Calculated properties

With RPBE, we obtain for InP (P63mc) (wurtzite structure, in shear on (10-10) along [-12-10], other stresses relaxed) a Cauchy shear stress τ under 1.4% shear deformation of 0.42 GPa, a Cauchy shear stress τ under 3.5% shear deformation of 1.05 GPa, a Cauchy shear stress τ under 7% shear deformation of 2.06 GPa, a Cauchy shear stress τ under 10.5% shear deformation of 2.97 GPa, a Cauchy shear stress τ under 14% shear deformation of 3.77 GPa and a Cauchy shear stress τ under 17.5% shear deformation of 4.39 GPa.
With PBEsol, we obtain for hexagonal CdS (P6_3mc, No. 186) (WZ, (10-10)[-12-10] shear loading, other σ_ij = 0) a Cauchy shear stress τ under 1.4% shear deformation of 0.24 GPa, a Cauchy shear stress τ under 3.5% shear deformation of 0.58 GPa, a Cauchy shear stress τ under 7% shear deformation of 1.14 GPa, a Cauchy shear stress τ under 10.5% shear deformation of 1.64 GPa, a Cauchy shear stress τ under 14% shear deformation of 2.07 GPa and a Cauchy shear stress τ under 17.5% shear deformation of 2.40 GPa.
With RPBE, we obtain for hexagonal ZnO (P6_3mc, No. 186) (wurtzite phase, sheared on the (0001) plane in the [1-100] direction under 4 GPa constant confining pressure, remaining stresses relaxed, stress and strain measured from the hydrostatically compressed state) a Cauchy shear stress τ under 1.4% shear deformation of 0.49 GPa, a Cauchy shear stress τ under 3.5% shear deformation of 1.22 GPa, a Cauchy shear stress τ under 7% shear deformation of 2.40 GPa, a Cauchy shear stress τ under 10.5% shear deformation of 3.51 GPa, a Cauchy shear stress τ under 14% shear deformation of 4.52 GPa and a Cauchy shear stress τ under 17.5% shear deformation of 5.41 GPa.
Calculations on cubic InAs (F-43m, No. 216) ((110)[1-10] shear loading, all other σ_ij = 0) with PBEsol yield a Cauchy shear stress τ under 1.4% shear deformation of 0.24 GPa, a Cauchy shear stress τ under 3.5% shear deformation of 0.60 GPa, a Cauchy shear stress τ under 7% shear deformation of 1.19 GPa, a Cauchy shear stress τ under 10.5% shear deformation of 1.72 GPa, a Cauchy shear stress τ under 14% shear deformation of 2.21 GPa and a Cauchy shear stress τ under 17.5% shear deformation of 2.63 GPa.
Calculations on cubic CaO (Fm-3m, No. 225) ((111)[11-2] shear loading, all other σ_ij = 0) with RPBE yield a Cauchy shear stress τ under 1.4% shear deformation of 0.91 GPa, a Cauchy shear stress τ under 3.5% shear deformation of 2.29 GPa, a Cauchy shear stress τ under 7% shear deformation of 4.61 GPa, a Cauchy shear stress τ under 10.5% shear deformation of 6.85 GPa, a Cauchy shear stress τ under 14% shear deformation of 8.93 GPa and a Cauchy shear stress τ under 17.5% shear deformation of 10.8 GPa.
Calculations on hexagonal Pd2Si (P-62m, No. 189) (Fe2P-type, (11-20)[0001] shear, other stress components relaxed) with PBEsol yield a Cauchy shear stress τ under 1.4% shear deformation of 1.53 GPa, a Cauchy shear stress τ under 3.5% shear deformation of 3.78 GPa, a Cauchy shear stress τ under 7% shear deformation of 7.34 GPa, a Cauchy shear stress τ under 10.5% shear deformation of 10.4 GPa, a Cauchy shear stress τ under 12.2% shear deformation of 11.4 GPa and a Cauchy shear stress τ under 14% shear deformation of 12.3 GPa.
Calculations on ZrO2 (P21/c) (baddeleyite structure, axes a < b < c, β = 99°, in shear on (110) along [00-1], other stresses relaxed) with r2SCAN yield a Cauchy shear stress τ under 11.4% shear deformation of 7.17 GPa, a Cauchy shear stress τ under 11.8% shear deformation of 7.00 GPa and a Cauchy shear stress τ under 12.2% shear deformation of 6.26 GPa.
Calculations on Nb (Im-3m) (in shear on (110) along [001], other stresses relaxed) with RPBE yield a Cauchy shear stress τ under 1.4% shear deformation of 0.22 GPa, a Cauchy shear stress τ under 3.5% shear deformation of 0.44 GPa, a Cauchy shear stress τ under 7% shear deformation of 1.13 GPa, a Cauchy shear stress τ under 10.5% shear deformation of 2.39 GPa, a Cauchy shear stress τ under 14% shear deformation of 3.66 GPa and a Cauchy shear stress τ under 17.5% shear deformation of 5.30 GPa.